First-principles data

Ni1 S1 Si1 [P2_13, no. 198] | DFT (PBE) | volume 14.2 Å³ per atom
Cl4 Nb1 O4 Re1 [Cm, no. 8] | HSE06+D3 | volume 20.5 Å³ per atom
F6 O2 Pb5 [Cm, no. 8] | DFT (PBE) | density 6.30 g/cm³ | energy above competing phases 54 meV/atom | cohesive energy 4.08 eV/atom
S3 Sc1 Sn1 Tl1 [P3m1, no. 156] | DFT (r2SCAN) | volume 24.4 Å³ per atom
Mn1 O3 Zn2 [Cm, no. 8] | r²SCAN+U | calculated least direct gap 0.80 eV
Ce1 In3 Mg2 Zn1 [Fmm2, no. 42] | DFT (PBE) | density 5.95 g/cm³ | energy above competing phases 107 meV/atom | cohesive energy 2.37 eV/atom | states at Fermi level 1.31 per eV per atom
Cd1 O8 Pb1 Se2 [P321, no. 150] | DFT (r2SCAN) | volume 15.7 Å³ per atom
KAu [P63/mmc] | r²SCAN+rVV10 | volume 32.6 Å³ per atom